DFT results

Calculations on Ag_Rh in rhodium triphosphide (Im-3) (substituted fraction x = 1/8) with OFR2 yield a density of states within about 0.4 eV of the Fermi level of 0.184 states/eV per atom. Calculations on C_N (site 2 of 4) in ZrTi2N3 (zirconium titanium nitride) (P-3m1) (substituted fraction x = 1/24) with r²SCAN yield a density of states within about 0.4 eV of the Fermi level of 0.370 states/eV per atom. Calculations on Sn substituting for Zr (site 2 of 4) in Zr4NbC2N3 (R3m) (25% Sn) with MVS yield a density of states within about 0.4 eV of the Fermi level of 0.195 states/eV per atom. With HSE, we obtain for neutral Bi_Pd (site 1 of 3) in Pd8In2Bi intermetallic (P4/mmm) (33-site supercell) a density of states within about 0.4 eV of the Fermi level of 0.239 states/eV per atom. Calculations on Hf2CoGe2 (hafnium cobalt germanide) (Cmmm) with SG4 yield a density of states within about 0.4 eV of the Fermi level of 0.477 states/eV per atom. With r²SCAN, we obtain for ZrV3Ni8Ga4 intermetallic (Pm-3m) a density of states within about 0.4 eV of the Fermi level of 0.755 states/eV per atom and an energy of mixing from VNi2Ga and ZrNi2Ga in the Fm-3m structure of 9.103 meV/atom. With HSEsol, we obtain for neutral V_Te (3-fold site) in LaZrTe3 (lanthanum zirconium telluride) (C2/m) (30-site supercell) a density of states within about 0.4 eV of the Fermi level of 0.462 states/eV per atom. Calculations on Sc substituting for Sr (4-fold site) in Sr9CaSi6 (C2/m) (1 in 18) with GGA-PBEsol yield a density of states within about 0.4 eV of the Fermi level of 0.421 states/eV per atom. With HSE, we obtain for PtCoGa (P-1) a density of states within about 0.4 eV of the Fermi level of 0.285 states/eV per atom, a spin polarisation near the Fermi level of -6.10 % and a largest spin moment on one atom of 2.027 μB. Calculations on Y_Zr in ordered Hf0.75Zr0.25S1.75Te0.25 (P3m1) (substituted fraction x = 1/4) with HSE06+D3(BJ) yield a density of states within about 0.4 eV of the Fermi level of 0.067 states/eV per atom. Calculations on CoNi2Ga6 (P-3m1) with HSEsol yield a density of states within about 0.4 eV of the Fermi level of 0.368 states/eV per atom. With GGA-PBEsol, we obtain for MnFe3Ni8 intermetallic (F222) a density of states within about 0.4 eV of the Fermi level of 1.069 states/eV per atom, a spin polarisation near the Fermi level of -30.44 % and a largest spin moment on one atom of 2.825 μB. Calculations on O substituting for N (next to 4 Hf and 2 W) in HfW3N2 (P4mm) (1 in 8) with vdW-DF yield a density of states within about 0.4 eV of the Fermi level of 0.331 states/eV per atom. With MS1, we obtain for TiNbAu8 intermetallic (P4/m) a density of states within about 0.4 eV of the Fermi level of 0.497 states/eV per atom, a spin polarisation near the Fermi level of 33.71 % and a largest spin moment on one atom of 0.805 μB. Calculations on TaWN2 (tantalum tungsten nitride) (P3m1) with r²SCAN yield a density of states within about 0.4 eV of the Fermi level of 0.558 states/eV per atom. With r²SCAN, we obtain for NbFe8Al3 intermetallic (P3m1) a density of states within about 0.4 eV of the Fermi level of 0.636 states/eV per atom, a spin polarisation near the Fermi level of -12.61 % and a largest spin moment on one atom of 2.465 μB.